Simulation summary

Compound  System  Theory  Remark  Segregation energy relative to a substitutional site in bulk MoSi2 (negative = favorable segregation) [eV]
Cl substituting for Mo at the (114)[1-10] symmetric tilt grain boundary in C11b MoSi2  substituting for Mo 1.9 Å from the boundary plane, one solute atom per 0.81 nm²  r2SCAN meta-GGA  not checked against measurements  -1.56